Computed values

When tetragonal La4AgGa3 in P4/mmm is calculated with r²SCAN, the optical dielectric constant (real part, 633 nm) is -3.9 and the imaginary relative permittivity (2nk) at 633 nm is 21.

We ran r²SCAN on orthorhombic MgNiSn in Pnma and found that its formation energy is -0.28 eV per atom.

We ran r²SCAN on trigonal AcHfIrO6 in P312 and found that its number of 5d electrons per iridium atom in filled states is 6.3, its DOS-weighted average of E − E_VBM over occupied Ir 5d states is -4.43 eV, its number of 2p electrons per oxygen atom in filled states is 4.8 and its DOS-weighted average of E − E_VBM over occupied O 2p states is -3.52 eV.

We ran r²SCAN on hexagonal Ta4Co3 in P6/mmm and found that its C11 is 409 GPa, its C12 is 128 GPa, its C13 is 118 GPa, its C33 is 403 GPa and its C44 is 81.9 GPa.

When tetragonal Zr4AgIn3 in I4/mmm is calculated with r²SCAN, the (ρλ)_max (worst transport axis) is 28.3 ×10⁻¹⁶ Ω m².

When tetragonal Rh4Cu3Sb in I4/mmm is calculated with r²SCAN, the density of states at the Fermi level is 1.06 per eV per atom.

When tetragonal Ag4Ga in I4/m is calculated with r²SCAN, the ⟨V_Bader⟩(Ag) is 17.4 Å^3 and the ⟨V_Bader⟩(Ga) is 15.6 Å^3.

When Y2CrMnSi2C in Cm is calculated with r²SCAN, the V_zz at the Cr nucleus is -3.65 ×10²¹ V/m², the Cr-site field-gradient asymmetry parameter is 0.50, the Cr NQCC (absolute value) is 13.2 MHz, the highest-frequency Cr NQR line is 6.89 MHz, the V_zz at the Mn nucleus is -4.35 ×10²¹ V/m² and the Mn-site field-gradient asymmetry parameter is 0.42.

We ran r²SCAN on rhombohedral KHf2(PO4)3 in R-3c and found that its cohesive energy with SOC is 6.17 eV per atom.

When K3Au3Cl8 in C2/c is calculated with r²SCAN+rVV10, the number of 3p electrons per potassium atom in filled states is 6.0, the DOS-weighted average of E − E_VBM over occupied K 3p states is -13.16 eV, the number of 5d electrons per gold atom in filled states is 9.4, the DOS-weighted average of E − E_VBM over occupied Au 5d states is -3.39 eV, the number of 3p electrons per chlorine atom in filled states is 5.5 and the DOS-weighted average of E − E_VBM over occupied Cl 3p states is -3.23 eV.

When orthorhombic W5RuIr6 in Immm is calculated with r²SCAN, the absorption cross section per particle volume (C_abs/V) for a small sphere immersed in water, 400 to 700 nm is 8.4 μm²/μm³ and the absorption cross section per particle volume (C_abs/V) for a small sphere immersed in water, 700 to 1350 nm is 3.5 μm²/μm³.

We ran r²SCAN on Y3Ni2Si4 in C2/m and found that its reflectivity (450 nm) is 44 %, its reflectivity (550 nm) is 45 %, its reflectivity (633 nm) is 48 % and its reflectivity (650 nm) is 48 %.

When Li4Fe2O5 in Cmmm is calculated with r²SCAN+U, the electron effective mass m* is 8.20 m_0.

We ran r²SCAN+rVV10 on monoclinic Ba8PtO2 in C2/m and found that its (ρλ)_max (worst transport axis) is 87.8 ×10⁻¹⁶ Ω m² and its spin polarization of the current is -27 %.

When La2HfN2S2 in I4/mmm is calculated with r²SCAN, the formation energy is -2.18 eV per atom.

We ran r²SCAN+rVV10 on hexagonal Ni2AsSe2 in P6_3/mmc and found that its interband contribution to ε_2 at 0.5 eV is 44, its interband contribution to ε_2 at 0.75 eV is 37, its interband contribution to ε_2 at 1 eV is 49, its interband contribution to ε_2 at 1.25 eV is 28, its interband contribution to ε_2 at 1.5 eV is 24 and its interband contribution to ε_2 at 2 eV is 26.